DFT-r2SCAN run on rhombohedral praseodymium rhodium silicide Pr₂Rh₃Si (R3̄m, #166) finished: shortest Rh–Si distance = 2.57 angstrom, shortest Pr–Rh distance = 2.93 angstrom
DFT-r2SCAN run on trigonal BaLuHO₂ (P3₂21, #154) finished: shortest Lu–O distance = 2.10 angstrom, shortest Lu–H distance = 2.25 angstrom, shortest Ba–O distance = 2.72 angstrom
r2SCAN+rVV10 run on monoclinic barium tin oxide BaSn₂O₃ (C2/m, #12) finished: shortest Sn–O distance = 2.07 angstrom, shortest Ba–O distance = 2.69 angstrom
DFT-r2SCAN run on cubic intermetallic NiPdGaAl (F4̄3m, #216) finished: shortest Ni–Al distance = 2.58 angstrom, shortest Ni–Ga distance = 2.58 angstrom, shortest Pd–Ga distance = 2.58 angstrom